DFT results

| Formula | Space group | Case | Functional | Remark | Result |
|---|---|---|---|---|---|
| Ir(111) surface with a 1/4 ML (2×2) oxygen overlayer in fcc hollow sites | - | reacted Br2 (split into 2 × Br (on Ir)), surface coverage 0.98 nm⁻² | r2SCAN on r2SCAN+rVV10 geometries | other products may be lower | work function with the adsorbate 6.09 eV |
| gaseous Te(NHMe)2⁺ | - | doublet, cation of: bis(methylamido)tellurium | ωB97X-D3(BJ) | - | shortest Te-N distance (center to ligand) 1.937 Å; longest Te-N distance (center to ligand) 1.951 Å; N-Te-N angle 96 degrees |
| SiH$_3$_ads → SiH$_2$_ads + H_ads on silicon-terminated TaSi$_2$(10$\bar{1}$2) | - | - | optB88-vdW//rev-vdW-DF2 | not checked against measurements | reaction energy (each species adsorbed separately) -0.16 eV |
| Sc_W in free-standing monolayer 2H-WSe$_2$ | - | - | dielectric-dependent range-separated hybrid r2SCAN | such values missed their lab check | transition level above valence band (+1/0) 0.19 eV; transition level below conduction band (+1/0) 2.39 eV; transition level relative to the vacuum level (+1/0) -5.58 eV; transition level above valence band (0/-1) 1.18 eV; transition level below conduction band (0/-1) 1.40 eV; transition level relative to the vacuum level (0/-1) -4.59 eV |
| beta-Ga$_2$O$_3$ | C2/m | fluorine interstitial | r2SCAN with HSE06 band edges | a lower state may be missing; such peaks were too low in GaN | emission peak if radiative (electron capture at charge 0) 1.11 eV |
| tetragonal AsLaRh | I4$_1$md | relaxed using the r2SCAN functional | LAK + Boltzmann transport with a constant mean free path | the same calculation in r2SCAN missed its lab check | apparent carrier density from the size of the mean Hall coefficient at 295 K 1.98 ×10²² cm⁻³; Hall mobility at 295 K per nm of mean free path 1.44 cm²/(V s) |
| (10$\bar{1}$0)-plane 180° domain wall of wz-Ga$_{0.750}$In$_{0.250}$N | - | inversion domain boundary of zigzag IDB* type, one randomly generated alloy arrangement with 216 sites | PBEsol on r2SCAN+rVV10 geometries | not checked against measurements | wall energy 268 mJ/m²; mean barrier for the wall to move one step, held flat 496 mJ/m² |
| Heusler Pd2ScAl | Fm-3m | - | LAK | not checked against measurements; the lattice has imaginary phonons at 295 K in one or more functionals | product ρλ of resistivity and mean free path (constant mean free path) 9.59 ×10⁻¹⁶ Ω m² |
| low quartz (O$_2$Si) | - | aluminum atom occupying a silicon lattice site neighboring a carbon atom occupying a silicon lattice site, charge +1, spin 1, about C1 symmetry, nucleus: Si with 4 O at 1.59 to 1.68 Å, 4.41 Å from the atom with the most spin | HSE06 | the isotropic part lacks core polarization | isotropic ²⁹Si hyperfine coupling a 14.2 MHz; axial ²⁹Si hyperfine coupling b (A∥ = a + 2b) 0.38 MHz |
| Ta(110) with In in a quarter of its top layer | - | - | RPBE | the added element's arrangement is assumed | work function 4.3 eV |
| gaseous SiF2(OiPr) | - | name: difluoro(isopropoxo)silicon | ωB97X-D3(BJ) | - | Hirshfeld spin population on the isopropoxo ligand 0.11 |
| gaseous Co(CO)(NO)(SMe2)⁻ | - | doublet, anion of: carbonyl(dimethyl sulfide)(nitrosyl)cobalt | ωB97X-D3(BJ) | - | Co-C distance (center to ligand) 1.751 Å; Co-N distance 1.755 Å; Co-S distance 2.226 Å; C-Co-N angle 150 degrees; C-Co-S angle 102 degrees; N-Co-S angle 108 degrees |
| Si(100)-(2×1), with one H on each dimer atom | - | etch step Cl2(g) → Cl (on a further Si) + Cl (on the site's own Si and its neighbour Si), with the surface's Si-Si (the named bond) parted (the first reaction of Cl2 near the Si-Si dimer bond of (*Si)2(*SiH)SiCl), 1.18 nm² cell | r2SCAN+rVV10 | this method missed its lab check on barriers; another bond may react more easily | activation barrier (from the adsorbed state) 0.39 eV; transition-state energy (relative to the separated reactants) 0.12 eV; reverse barrier 1.79 eV; overall barrier (largest rise from any state to a later one) 0.39 eV |
| pair of neutral Al and Tc atoms in vacuum | - | zero of energy at infinitely separated atoms, lowest electronic state obtained | scalar-relativistic MP2 | not checked against measurements | interaction energy (1.2 Å apart) 39.69 eV; interaction energy (1.3 Å apart) 25.14 eV; interaction energy (1.4 Å apart) 15.63 eV; interaction energy (1.6 Å apart) 5.249 eV; interaction energy (1.8 Å apart) 0.804 eV; interaction energy (2 Å apart) -0.498 eV |
| zinc-blende BP | F-43m | interstitial H, charge +1 | r2SCAN + T-matrix | not checked against measurements; rough, as an atom is too loosely held to be harmonic; its structure depends on the supercell's size | resonant phonon-scattering frequency 3.5 THz |
| amorphous In-Ga-Zn oxide (In:Ga:Zn = 3:1:1) | - | O atom (of a hydroxyl; neighbours Ga at 2.15 Å (which has 5 O), In at 2.16 Å (5 O); H at 0.967 Å; 0.97 Å from the defect) at interstitial H (charge +1; as a hydroxyl; nearest metals Ga at 2.6 Å, In at 2.6 Å, In at 2.6 Å, In at 3.0 Å and Zn at 3.2 Å) | HSE06 on r2SCAN geometries | such values missed their lab check; a learned potential made the glass | quadrupole coupling C_Q of ¹⁷O -6.80 MHz; field-gradient asymmetry η 0.47 |
| β-Si$_3$N$_4$(0001) (NH$_2$: 6.0 nm⁻², NH: 6.0 nm⁻²) | - | etch step (*N)2SiF2 + HCOOH(g) → (*N)SiF2(OCHO) + *NH (HCOOH breaking the Si-N back bond; once the site has reacted with 1 HF; the site also has a dative bond to *NH2), in-plane cell area of 1.50 nm² | r2SCAN+rVV10 | - | Si-O distance at the transition state (a bond that the reaction forms) 2.30 Å; N-H distance at the transition state (a bond that the reaction forms) 1.66 Å; O-H distance at the transition state (a bond that the reaction breaks) 1.03 Å; Si-N distance at the transition state (a bond that the reaction breaks) 2.04 Å |
| amorphous In-Ga-Zn-O (In:Ga:Zn = 1:3:2) | - | O atom (neighbours Ga at 1.83 Å (which has 4 O), Ga at 1.85 Å (4 O), Zn at 1.94 Å (5 O); 2.35 Å from the defect) at interstitial H (charge -1; as H on metal; nearest metals Zn at 1.6 Å, In at 2.1 Å, Ga at 2.4 Å, Ga at 3.1 Å and Ga at 3.2 Å) | r2SCAN | not checked against measurements; a learned potential made the glass; usually not the lowest form at this charge; includes a lasting rearrangement of the glass; without the cell's charged background, about 0.2 eV higher per unit of positive charge; with the core hole its sign may differ | initial-state O 1s binding-energy shift (relative to its element's mean in the defect-free film) -0.33 eV; initial-state O 1s binding-energy shift (relative to the same atom without the defect) -0.76 eV |
| gas-phase reaction Hf(NMe2)3(OtBu) → Hf(NMe2)3 + OtBu | - | - | ωB97M(2)//PBE0-D3(BJ) | not checked against measurements | bond dissociation enthalpy at 298 K 522.7 kJ/mol |
| gas-phase EI fragmentation pathway BF(OH)$_2$ + e⁻ → B(OH)$_2$ + F⁺ + 2e⁻ | - | - | PBE0-D3(BJ)//ωB97X-D3(BJ) | not checked against measurements | thermochemical threshold energy at 0 K 24.46 eV |
| orthorhombic (oIII, Pca2_1) Hf$_{0.75}$Zr$_{0.25}$O$_2$ with 3.12% of its oxygen sites left vacant without charge compensation | - | no applied stress, Hf$_{24}$Zr$_8$O$_{62}$ quasirandom supercell (one configuration), homogeneous reversal via polar-spacer layer interchange | r2SCAN+rVV10 | not checked against measurements; an electronic state is unsure | spontaneous polarization (half the charge switched along c) 54.4 μC/cm² |
| pristine GaN(10$\bar{1}$0) | - | O atom (in ClMoO2; bonded to Mo, and to Ga of the surface) of the adsorbed product of the step MoO2Cl2 → MoO2Cl* + Cl*, surface coverage 1.01 nm⁻² | HSE06 ΔSCF on r2SCAN+rVV10 geometries | not checked against measurements; the product may have lower forms; less sure, as electrons probably drifted into a level that the hole pulls down | core-level O 1s binding-energy shift (relative to O bonded to Mo in gaseous MoO2Cl2) -2.77 eV |
| Ce-substituted Pca2₁ HfO$_2$, 6.25% of cation sites | - | ε$_{biax}$ = 0%, (001) film, one Hf$_{30}$Ce$_2$O$_{64}$ SQS, monodomain, axes: 1 long, 3 along P (P = 0 in fluorite) | PBEsol | not checked against measurements | elastic constant C11 376 GPa; elastic constant C22 390 GPa; elastic constant C33 381 GPa; elastic constant C23 133 GPa; elastic constant C13 120 GPa; elastic constant C12 152 GPa |
| gas-phase ion-pair formation e⁻ + HfH(vinyl)3 → HfH(vinyl)2⁺ + C2H3⁻ + e⁻ | - | - | PBE0-D3(BJ)//ωB97X-D3(BJ) | not checked against measurements | thermochemical threshold energy at 0 K 9.31 eV |